Ti3S2Se2Te2 (P3m1) by r²SCAN+rVV10 (remark: doubtful: it includes the strain energy of another functional's geometry) → heat of formation -1.0 eV atom⁻¹
ordered Ba0.5Sr0.5Sc2O4 (F-43m) by DFT-HSE06 → heat of formation -3.4 eV atom⁻¹